Computed values

1. HfZr2CN2 (space group P-3m1): PET-OMat-S (machine-learned potential) second-order elastic constant C44 159.8 GPa, VRH Poisson's ratio 0.233, longitudinal wave velocity of the polycrystalline aggregate 6.886 km s⁻¹, isotropic aggregate V_S 4.060 km s⁻¹, Debye temperature derived from elastic moduli 579.8 K
2. LiCuO (space group C2/m), neutral Cu-site vacancy (VCu) (5-fold site), 24-atom supercell: GGA-PBE (remark: doubtful: the moment doesn't fit the electron count, so bands are partly filled on this k-mesh) total spin magnetic moment of the cell 0.874 μB, largest local magnetic moment (spin contribution) 0.141 μB
3. InN, (112̄0)-oriented surface, 7.0-Å-thick slab: DFT-LDA electron affinity (EA) 5.13 eV; vs measured: InN (P63mc): electron affinity = 5.7 eV
4. Cs₂LiGaH₅F (space group Cm): PET-MAD-S 1.6 (machine-learned potential) (remark: doubtful: the cell and its end members may not have kept one structure) mixing energy relative to Cs₂LiGaF₆ and Cs₂LiGaH₆ in the P3̄m1 structure -25.18 meV/atom